{"formula": "rubidium copper zinc telluride RbCuZnTe2", "sg": "Cm, no. 8", "case": "treated as non-magnetic", "xc": "r2SCAN meta-GGA", "calculated density [g/cc]": 5.47, "atomization energy per atom [eV/atom]": 2.78}
{"formula": "Co8Ir15Zn9 intermetallic", "sg": "P3m1, no. 156", "case": "(0001) slab, slab: large", "xc": "RPBE", "RPBE adsorption energy of N [eV]": -0.77, "RPBE adsorption energy of O [eV]": 0.14, "RPBE adsorption energy of N relative to that of O [eV]": -0.91}
{"formula": "strontium zinc selenide SrZn4Se5", "sg": "P213, no. 198", "xc": "r2SCAN meta-GGA", "calculated density [g/cc]": 5.12, "ΔE vs. competing phases [meV atom⁻¹]": 78, "atomization energy per atom [eV/atom]": 3.11}
{"formula": "K3SbH2", "sg": "P4mm, no. 99", "xc": "r2SCAN+rVV10", "total magnetic moment per atom [μB per atom]": 0.00}
{"formula": "Gd4NiHf2O12", "sg": "P1", "xc": "r2SCAN meta-GGA", "shear modulus G [GPa]": 58, "elastic modulus [GPa]": 155}
{"formula": "magnesium manganese molybdenum oxide MgMn3Mo4O16", "sg": "C2/m, no. 12", "xc": "r2SCAN+U", "ΔH_f [eV/atom]": -2.13}
{"formula": "CsPt4Sn4 intermetallic", "sg": "P4/mmm, no. 123", "case": "treated as non-magnetic", "xc": "r2SCAN meta-GGA", "average volume per atom [Å³ per atom]": 22.4}
{"formula": "Mg2CdZnTe4", "sg": "P-42m", "xc": "r2SCAN+rVV10", "ΔH_f [eV/atom]": -0.76}